First-principles data

Within LDA, Cu6Pd2Sn3 (C2/m) (remark: doubtful: it includes the strain energy of another functional's geometry) is found to have an energy of mixing from Pd8Sn3 and Cu8Sn3 in the C2/m structure of -38.06 meV/atom.